First-principles data

CH₃OH* dissociation to CH₃* + OH* on Ru(101̄5) with 1.2 chd/nm² preadsorbed, 1.69 nm² cell, chd: 1,3-cyclohexadiene; rev-vdW-DF2; TS C···O distance (bond cleavage) 1.89 Å; ν_imag of the transition state (magnitude, slab frozen) 600 1/cm; net Bader charge of the adsorbate at the transition state -0.20 e; zero-point vibrational energy correction to the forward reaction barrier -0.14 eV